- polar orthorhombic ZrO2 with Ce substituting for 12.5% of the cations, (111) film, +2% biaxial strain, Zr28Ce4O64 SQS cell, homogeneous polarization switching with polar and spacer layers interchanged: r2SCAN+rVV10 transition-state volume per cation 35.54 Å^3, calculated energy band gap (at the transition state) 2.40 eV